Computed values

PET-OMat-S (machine-learned potential) run on Hf3NbO8 (P-4m2, no. 115), -1.5% (001) biaxial strain finished: volume = 11 Å³ per atom